Computed values

| Formula | Space group | Case | Method | Remark | Result | experiment |
|---|---|---|---|---|---|---|
| Cs3Bi3Te2SSe3 | Cm | - | HISS | - | computed minimum direct band gap 1.881 eV; Hill-averaged shear modulus GH 15.29 GPa; isotropic Young's modulus in the Voigt–Reuss–Hill (VRH) scheme 38.56 GPa; ν (Hill average) 0.261; longitudinal wave velocity of the polycrystalline aggregate 2.807 km s⁻¹; polycrystalline transverse sound velocity 1.597 km s⁻¹ | - |
| tellurium | P3121 | +3% shear, axes [0001] and [1-100] | optB88-vdW | doubtful: the gap is so narrow that the bands may be crossed or inverted | computed minimum direct band gap 0.065 eV | unstrained Te (hexagonal, P3121): band gap = 0.32 eV (electrical conductivity) |
| Cs4Na2Li2TeSe3 | Fmm2 | at 4.5 GPa | HSE06 | - | computed minimum direct band gap 3.169 eV | - |
| YFCl2 | P63/mmc | - | LDA | - | computed minimum direct band gap 4.129 eV | - |